DFT results

Task: estimate the SevenNet-l3i5 (machine-learned potential) result for CsCl-type AgLi (remark: without LO-TO splitting).
Answer: top optical phonon 271 cm-1